DFT results

We ran ωB97X-D3(BJ) on the abstraction reaction NH2 + Ni(acac)2 → NH3 + Ni(CH3C(O)CHC(CH2)O)(acac) (gas phase) (acac: acetylacetonate) and found that its N-H distance (new bond in the second product) is 1.01 Å, its N-H Mayer bond order (new bond in the second product) is 1.00 and its Hirshfeld charge on the N in the second product is -0.33 e.